First-principles data

| formula | symmetry | system | method | atomic volume [Å³/atom] |
|---|---|---|---|---|
| ZrNb5CN5 | P3m1 | +3% uniaxial strain along [11-20] | DFT-PBEsol | 11 |